Simulation summary

With CCSD(T)//ωB97X-D3(BJ), we obtain for the gas-phase abstraction Si(CH3)3(N(CH3)2) + Cl → Si(CH3)3(N(CH2)(CH3)) + HCl a ΔH_rxn at 298 K of -47.7 kJ/mol.
Calculations on a freestanding (100)-oriented ZrO2 thin film 4 cation layers thick, cut from the ferroelectric orthorhombic Pca2_1 phase (polar c axis, coverage of 2 H2O per 26 Å² on each face) with LDA on r2SCAN+rVV10 geometries (remark: the same calculation in r2SCAN+rVV10 missed its lab check; the bare film is only metastable) yield an E_ads per H2O on the clean slab (negative if exothermic) of -2.015 eV.
With HSE06-D3(BJ)//r2SCAN+rVV10, we obtain for the etch step *Sn + *OH + HCl(g) + H2O(g) → *Sn-Cl + H2O(g) + H2O(g) (HCl turning OH into H2O, with H2O as the proton's relay) on hydroxylated rutile SnO2(110), with 4.7 terminal OH and 4.7 bridging OH per nm² (1.29 nm² cell) (remark: not checked against measurements; sensitive to the slab's thickness) a co-adsorption energy of the two reactant molecules (negative if bound) of -1.01 eV, a relative energy of the separated products (separated reactants = 0) of -0.49 eV, a reaction energy from separated reactants to adsorbed products of -1.52 eV and a total desorption energy of the two gaseous products of 1.02 eV.
Calculations on the reactant complex of the gas-phase protolysis NbH3Cp2 + HI → NbH3CpI + CpH (2S+1 = 1) with PBE0-D3(BJ)//ωB97X-D3(BJ) (remark: not checked against measurements) yield a ΔH(298 K) relative to separated reactants of -33.1 kJ/mol.
With r2SCAN+rVV10, we obtain for a free-standing (100) film of 6 cation layers cut from body-centred tetragonal (P42/mnm) ZnO (indexed on a 5.5 × 5.5 × 3.3 Å cell, 2×1 cell, with 4 H2O taken up on each face per 36 Å² cell) (remark: not checked against measurements; some molecules are loosely bound and turn easily; sensitive to the arrangement of H; the k-mesh can miss a band edge) an energy from the valence band maximum to the vacuum level (average of both surfaces) of 5.91 eV, an electron affinity referenced to the mean vacuum level of the two surfaces of 4.38 eV and a theoretical energy gap (counting any surface states) of 1.52 eV.
Calculations on a lone Mg adatom on stepped Cu(111) at the B step (triangular microfacet) with transition-state theory on r2SCAN+rVV10 (remark: this method missed its lab check on barriers; the prefactor is assumed, and may be tenfold off) yield an exchange-mediated step-descent rate per path, 25 °C of 1.2e+07 s⁻¹, an exchange-mediated step-descent rate per path, 100 °C of 1.4e+08 s⁻¹, an exchange-mediated step-descent rate per path, 250 °C of 2.1e+09 s⁻¹ and an exchange-mediated step-descent rate per path, 400 °C of 9.7e+09 s⁻¹.
Calculations on the etch step (*Ge)2(*GeBr)GeBr + HCl(g) → (*Ge)2GeBrCl + *GeHBr (HCl breaking the Ge-Ge dimer bond) on germanium (100) surface in the 2×1 reconstruction with one bromine atom at each end of every dimer (1.28 nm² surface cell) with RPBE//r2SCAN+rVV10 (remark: not checked against measurements) yield an adsorption energy ΔE_ads of the unreacted species (more negative = more strongly bound) of 0.01 eV and an energy of the product state with respect to the non-interacting reactants of 1.47 eV.
With r2SCAN+rVV10, we obtain for the reaction Si-H + HCl → Si-Cl + H2 of one molecule with one Si-H bond in amorphous Si:H at 10 at.% H concentration (cell composition H12Si108) (at one 1.49 Å bond picked as typical, with the attacked Si bonded to 2 H and 2 Si, and the leaving H to 1 Si, before the molecule comes) (remark: a learned potential made the glass) a Bader charge on the attacked Si atom of 1.36 e and a net Bader charge on the departing H of -0.63 e.
With r2SCAN+rVV10//rev-vdW-DF2, we obtain for the reaction Si2Cl6* → SiCl2SiCl3* + Cl* on Si-terminated Mo3Si(110) precovered with 3.0 CO per nm² (surface cell area 1.35 nm²) (remark: the same calculation in rev-vdW-DF2 missed its lab check on clean surfaces' barriers; DFT didn't follow the whole path) an energy barrier for the surface reaction from the adsorbed initial state of 0.10 eV.
With HSE06 hybrid DFT, we obtain for a defect pair of a substitutional aluminum impurity at the silicon site and a substitutional zirconium impurity at the silicon site (Al_{Si}–Zr_{Si}) in quartz (O2Si) in P3_221, trigonal (minimum-energy configuration at every charge state) (remark: the pair may not be bound; not checked against measurements) a (0/-1) CTL above the VBM of 1.57 eV, a linear pressure coefficient of ε(0/-1) − E_VBM of 31 meV/GPa and a pressure coefficient of the (0/-1) transition level relative to the conduction band, as depth below the CBM of 74 meV/GPa.
With PBEsol on rescaled r2SCAN geometries, we obtain for a free-standing 1.94 nm thick (001) film of Al3Zr in I4/mmm (D023 structure, 13 atomic layers, both faces Al-terminated and cut 2.14 Å above the next Al/Zr layer, 300 K, current along [110]) (remark: not checked against measurements) a width-normalized ballistic conductance at ΔE_F = -0.2 eV of 9.94 G₀/nm, a width-normalized ballistic conductance at ΔE_F = -0.1 eV of 11.7 G₀/nm, a width-normalized ballistic conductance at ΔE_F = +0.1 eV of 13.8 G₀/nm and a width-normalized ballistic conductance at ΔE_F = +0.2 eV of 13.6 G₀/nm.
Calculations on intralayer interstitial Nb in free-standing monolayer MoS2 (2H phase) with HSE06 hybrid DFT (remark: the same atoms are lower as another defect; not checked against measurements) yield a neutral-state formation energy with body-centred cubic niobium as the reference phase of 4.26 eV.